PBEsol gives polar orthorhombic (Pca21) Hf0.5Zr0.5O2 (clamped to the polar phase's (001) plane at -2% biaxial strain, in its own lowest orientation, one quasi-random Hf16Zr16O64 cell) (remark: not checked against measurements) an energy referenced to the polar Pca21 film of -22.6 meV per formula unit.

r²SCAN+rVV10 gives tetragonal (P42/nmc) HfO2 (clamped to the polar phase's (001) plane at -2% biaxial strain, in its own lowest orientation) (remark: this method missed its lab check) an energy referenced to the polar Pca21 film of 74.9 meV per formula unit.

HSE06 on r²SCAN+rVV10 geometries gives antipolar o-HfO₂ (Pbca) with 3.12% Ca cation substitution compensated by 1.56% vacancies on the O sublattice (in-plane lattice fixed to the polar phase's (111) plane at +2% biaxial strain, most stable orientation of this phase, one Hf₃₁CaO₆₃ special quasirandom structure) (remark: not checked against measurements) an energy referenced to the polar Pca21 film of -4.0 meV per formula unit.

LDA predicts that antipolar o-ZrO₂ (Pbca) with 6.25% Al cation substitution compensated by 1.56% vacancies on the O sublattice (in-plane lattice fixed to the polar phase's (111) plane at +1% biaxial strain, most stable orientation of this phase, one Zr₃₀Al₂O₆₃ special quasirandom structure) (remark: not checked against measurements) has an energy referenced to the polar Pca21 film of 17.9 meV per formula unit.

r²SCAN+rVV10 gives polar orthorhombic (Pca21) ZrO2 (clamped to the polar phase's (001) plane at +1% biaxial strain, in its own lowest orientation) (remark: not checked against measurements) an energy referenced to the polar Pca21 film of -4.3 meV per formula unit.

PBEsol gives Ga-doped polar orthorhombic Hf₀.₅Zr₀.₅O₂ (Pca2₁) with Ga on 6.25% of cation sites and charge-compensating vacancies on 1.56% of O sites (in-plane lattice fixed to the polar phase's (001) plane at 0% biaxial strain, most stable orientation of this phase, one Hf₁₅Zr₁₅Ga₂O₆₃ special quasirandom structure) (remark: not checked against measurements) an energy referenced to the polar Pca21 film of 0.0 meV per formula unit.

r2SCAN predicts that polar orthorhombic (Pca21) HfO₂ with Ce on 6.25% of the cation sites (in-plane lattice fixed to the polar phase's (001) plane at 0% biaxial strain, most stable orientation of this phase, one Hf₃₀Ce₂O₆₄ special quasirandom structure) (remark: not checked against measurements) has an energy referenced to the polar Pca21 film of 0.0 meV per formula unit.

LDA predicts that ZrO₂ in the antipolar Pbca structure with a cation-site Si doping level of 6.25% (in-plane lattice fixed to the polar phase's (111) plane at +1% biaxial strain, most stable orientation of this phase, one Zr₃₀Si₂O₆₄ special quasirandom structure) (remark: not checked against measurements; the polar phase is strongly distorted) has an energy referenced to the polar Pca21 film of 30.8 meV per formula unit.

HSE06 on r²SCAN+rVV10 geometries predicts that t-Hf₀.₅Zr₀.₅O₂:Mg (P42/nmc) with 3.12% Mg on the cation sublattice and 1.56% charge-compensating V_O on the O sublattice (in-plane lattice fixed to the polar phase's (111) plane at -1% biaxial strain, most stable orientation of this phase, one Zr₁₆Hf₁₅MgO₆₃ special quasirandom structure) (remark: the same calculation in r2SCAN+rVV10 missed its lab check; the tetragonal cell is distorted, and is tetragonal only on average) has an energy referenced to the polar Pca21 film of 29.9 meV per formula unit.

r²SCAN+rVV10 predicts that antipolar o-Hf₀.₅Zr₀.₅O₂ (Pbca) with 6.25% Sc cation substitution compensated by 1.56% vacancies on the O sublattice (in-plane lattice fixed to the polar phase's (001) plane at +2% biaxial strain, most stable orientation of this phase, one Hf₁₅Zr₁₅Sc₂O₆₃ special quasirandom structure) (remark: not checked against measurements) has an energy referenced to the polar Pca21 film of -23.9 meV per formula unit.

HSE06 on r²SCAN+rVV10 geometries predicts that Sc-doped polar orthorhombic ZrO₂ (Pca2₁) with Sc on 6.25% of cation sites and charge-compensating vacancies on 1.56% of O sites (in-plane lattice fixed to the polar phase's (111) plane at 0% biaxial strain, most stable orientation of this phase, one Zr₃₀Sc₂O₆₃ special quasirandom structure) (remark: not checked against measurements) has an energy referenced to the polar Pca21 film of -0.3 meV per formula unit.

PBEsol predicts that monoclinic (P21/c) HfO2 with Sr on 3.12% of the cation sites and compensating vacancies on 1.56% of the O sites (clamped to the polar phase's (111) plane at +1% biaxial strain, in its own lowest orientation, one quasi-random Hf31SrO63 cell) (remark: not checked against measurements) has an energy referenced to the polar Pca21 film of 23.8 meV per formula unit.